Simulation summary

## Mg3Nb6O11 (P-3m1)
r²SCAN results
ε_∞ (polaron model input): 6.80
static dielectric constant used in the polaron calculation: 12.9
average energy of the polar LO modes: 76 meV